Crystal & Space group & Functional & Remark & Result \\
\hline
monoclinic PtZr3S4Te4 & P2/m & SevenNet-l3i5 (machine-learned potential) & doubtful: it includes the strain energy of another functional's geometry & enthalpy of formation -0.87 eV atom⁻¹ \\
monoclinic SnPdCu4 & C2 & DFT (PBEsol) & - & min. optical phonon freq. at Γ (imag. as negative) 84.30 cm-1 \\